- amorphous InGaZnO4 (cooled at 270 K/ps), O atom (bonded to 1 In, 1 Ga and 1 Zn; 3.44 Å from the defect) at an O vacancy (charge +2; the missing O was bonded to 1 In, 2 Ga and 1 Zn; nearest metals Ga at 2.1 Å, In at 2.2 Å, Ga at 2.3 Å, Zn at 2.4 Å and Ga at 3.6 Å): LAK on r2SCAN geometries (remark: such values missed their lab check; a learned potential made the glass) quadrupole coupling C_Q of ¹⁷O 4.61 MHz